Calculated properties

the gas-phase reaction [Ga(CF3)3]2 → 2 Ga(CF3)3 by a collision-limit estimate on PBE0-D3(BJ) (remark: not checked against measurements) -> log₁₀ of the upper-bound high-pressure-limit rate coefficient in s⁻¹ at 200 °C 11.9
the gas-phase reaction [Cd(OMe)2]2 → 2 Cd(OMe)2 by a collision-limit estimate on ωB97M-V//PBE0-D3(BJ) (remark: not checked against measurements) -> log₁₀ of the upper-bound high-pressure-limit rate coefficient in s⁻¹ at 200 °C 1.1
gas-phase reaction Ir(C5Me5)(chd) → Ir(C5Me5) + chd, chd: 1,3-cyclohexadiene by a collision-limit estimate on ωB97M-V//PBE0-D3(BJ) (remark: not checked against measurements) -> log₁₀ of the upper-bound high-pressure-limit rate coefficient in s⁻¹ at 200 °C -28.8, log₁₀ of the upper-bound high-pressure-limit rate coefficient in s⁻¹ at 300 °C -20.1, log₁₀ of the upper-bound high-pressure-limit rate coefficient in s⁻¹ at 400 °C -14.0
the gas-phase reaction La(OAc)3 → La(OAc)2 + OAc by a collision-limit estimate on ωB97M-V//PBE0-D3(BJ) (remark: not checked against measurements) -> log₁₀ of the upper-bound high-pressure-limit rate coefficient in s⁻¹ at 200 °C -46.1, log₁₀ of the upper-bound high-pressure-limit rate coefficient in s⁻¹ at 300 °C -34.6, log₁₀ of the upper-bound high-pressure-limit rate coefficient in s⁻¹ at 400 °C -26.5
gas-phase reaction NbCl5(NCMe) → NbCl5 + MeCN, NCMe: acetonitrile by a collision-limit estimate on CCSD(T)//PBE0-D3(BJ) (remark: not checked against measurements) -> log₁₀ of the upper-bound high-pressure-limit rate coefficient in s⁻¹ at 200 °C 9.6, log₁₀ of the upper-bound high-pressure-limit rate coefficient in s⁻¹ at 300 °C 11.0, log₁₀ of the upper-bound high-pressure-limit rate coefficient in s⁻¹ at 400 °C 11.9
gas-phase reaction PtF5 → PtF4 + F by a collision-limit estimate on CCSD(T)//PBE0-D3(BJ) (remark: not checked against measurements; spin-orbit coupling is treated only roughly; the program warned about an electronic state) -> log₁₀ of the upper-bound high-pressure-limit rate coefficient in s⁻¹ at 200 °C 2.8, log₁₀ of the upper-bound high-pressure-limit rate coefficient in s⁻¹ at 300 °C 5.2, log₁₀ of the upper-bound high-pressure-limit rate coefficient in s⁻¹ at 400 °C 6.9
gas-phase reaction Cu(nacnac)(NH3) → Cu(nacnac) + NH3, nacnac: N,N'-dimethyl-2,4-pentanediiminato by a collision-limit estimate on ωB97M(2)//PBE0-D3(BJ) (remark: not checked against measurements) -> log₁₀ of the upper-bound high-pressure-limit rate coefficient in s⁻¹ at 200 °C 8.6, log₁₀ of the upper-bound high-pressure-limit rate coefficient in s⁻¹ at 300 °C 10.1, log₁₀ of the upper-bound high-pressure-limit rate coefficient in s⁻¹ at 400 °C 11.1
gas-phase reaction Mn(SiH3)(CO)5 → Mn(SiH3)(CO)4 + CO by a collision-limit estimate on ωB97M(2)//PBE0-D3(BJ) (remark: not checked against measurements) -> log₁₀ of the upper-bound high-pressure-limit rate coefficient in s⁻¹ at 200 °C -5.8, log₁₀ of the upper-bound high-pressure-limit rate coefficient in s⁻¹ at 300 °C -1.6, log₁₀ of the upper-bound high-pressure-limit rate coefficient in s⁻¹ at 400 °C 1.4